DFT results

crystal; space group; functional; remark; ΔH_mix relative to Sr3CoC3N3 (P63/m) and Sr3CoC3P3 (P63/m) [meV atom⁻¹]
monoclinic C3CoN2PSr3; #6; LDA; doubtful: it includes the strain energy of another functional's geometry; 17.31
monoclinic C3CoNP2Sr3; #6; r2SCAN+rVV10; -; 10.07